DFT results

When GaAs (P6$_3$/mmc) is calculated with PBE+D3, the bulk modulus is 75 GPa. Measurements on GaAs (F-43m) find a bulk modulus of 75.5 GPa.

We ran MACE-MPA-0 (machine-learned potential) on GaBiAu$_2$O$_4$ (P-3m1) and found that its bulk modulus is 97 GPa.

We ran EAM (force field) on L12 Ni$_3$Ti (Pm-3m) and found that its bulk modulus is 141 GPa.

When ZnInCo$_4$ (P-6m2) is calculated with PET-OMat-S (machine-learned potential), the bulk modulus is 142 GPa.

We ran optB88-vdW on BiGaO3 (Pm-3m) and found that its bulk modulus is 172 GPa.

When Ta$_2$AsP (P-6m2) is calculated with DFT-PBEsol, the bulk modulus is 202 GPa.

We ran PET-OMat-S (machine-learned potential) on SnNi$_2$Sc$_2$Se (R3m) and found that its bulk modulus is 94 GPa.

When In2Te5 (I4/m) is calculated with DFT (LDA), the bulk modulus is 23 GPa.